| crystal | system | method | remark | ionization potential [eV] |
|---|---|---|---|---|
| SnGeO4 | nanosheet | hybrid DFT (HSE06) | - | 9.73 |
| HfZrSn2S8 | nanosheet, using the HfZrSn2Se8 cell parameters | DFT-PBE | - | 6.70 |
| W2S3Se | nanosheet, +0.5% uniaxial strain along the shortest lattice vector | DFT-PBEsol | doubtful | 5.36 |
| VReS4 | nanosheet | DFT-PBE | - | 5.63 |
| BiSbI6 | nanosheet, +2% uniaxial strain along the shortest lattice vector | DFT-PBE | - | 6.37 |
| GeSb2SeTe3 | nanosheet, +0.5% uniaxial strain along the shortest lattice vector | hybrid DFT (HSE06) | doubtful: the k-points may have missed a band edge, or a crossing of bands | 5.15 |
| BiAsSTe2 | sheet, on the lattice of BiSbSTe2 | DFT-PBE | doubtful | 5.40 |
| WMoS4 | sheet | DFT-PBE | - | 5.64 |